First-principles data

Formula  System  Functional  Remark  Result
In-Zn-O in the amorphous phase (In:Zn at. ratio 2:1)  In atom (bonded to 4 O; 3.61 Å from the defect) at an O vacancy holding one H (charge +1; as H on metal; the missing O was bonded to 3 In and 1 Zn; nearest metals In at 2.1 Å, In at 2.2 Å, In at 2.5 Å, Zn at 2.7 Å and In at 3.6 Å)  LAK on r²SCAN geometries  such values missed their lab check, which had only other elements; a learned potential made the glass; includes a lasting rearrangement of the glass; the sign means little, as η is near 1  ¹¹⁵In nuclear quadrupole coupling constant (C_Q) -251 MHz
amorphous In-Ga oxide (In:Ga = 1:2)  In atom (bonded to 5 O; 2.93 Å from the defect) at an O vacancy with one H 4.3 Å away (charge +1; as H on metal; the missing O was bonded to 1 In and 2 Ga; the metals nearest to the vacant site are Ga at 1.9 Å, In at 2.0 Å, Ga at 2.3 Å, In at 2.9 Å and Ga at 3.5 Å)  r2SCAN  such values missed their lab check, which had only other elements; a learned potential made the glass  ¹¹⁵In nuclear quadrupole coupling constant (C_Q) 269 MHz; EFG tensor asymmetry 0.75